DFT results

| Formula | Case | Theory | C_Q(⁶⁹Ga) [MHz] | Asymmetry parameter η | Atomic spin population (Voronoi partitioning) [electrons] | PAW-sphere s spin population of the atom [electrons] | l = 1 component of the spin population in the atom's PAW sphere [electrons] | d-orbital spin population in the atom's PAW sphere [electrons] |
|---|---|---|---|---|---|---|---|---|
| wurtzite gallium mononitride | Fe_Ga-Li_i complex, charge 0, spin 2, about Cs symmetry, nucleus: Ga with 4 N at 1.91 to 1.97 Å, 3.19 Å from the atom with the most spin | HSE06 | -7.61 | 0.34 | 0.007 | 0.002 | 0.003 | 0.002 |
| beta-gallium sesquioxide | Li_Ga-Li_Ga complex, charge -1, spin 1/2, on the Ga site with 4 O at a mean 1.84 Å and the Ga site with 4 O at a mean 1.84 Å, about C2 symmetry, nucleus: Ga with 6 O at 1.94 to 2.10 Å, 1.94 Å from the atom with the most spin, mean of 2 alike | HSE06 | 13.7 | 0.66 | -0.003 | -0.003 | -0.004 | 0.001 |